| formula | functional | remark | log10(k1/s⁻¹), forward step, T = 200 °C | log10(k1/s⁻¹), forward step, T = 300 °C | log10(k1/s⁻¹), forward step, T = 400 °C | common logarithm of the rate constant of the back reaction in s⁻¹ per site, at 300 °C and unit coverages |
|---|---|---|---|---|---|---|
| dissociation step *SiF₂N(CH₃)₂ → *N(CH₃)₂ + *SiF₂ on the (0001) facet of Ti₅Si₃ terminated by both Si and Ti | harmonic transition-state theory on rev-vdW-DF2 | this method missed its lab check on barriers; the program warned about an electronic state; the barrier may be too low, as DFT didn't follow the whole path | 0.5 | 2.7 | 4.2 | 1.9 |
| Ir(CH₂CHCH₂)(CO)* dissociation into Ir(CO)* and CH₂CHCH₂* on Ir(100) | harmonic transition-state theory on rev-vdW-DF2 | this method missed its lab check on barriers | 9.5 | 10.2 | 10.7 | 9.7 |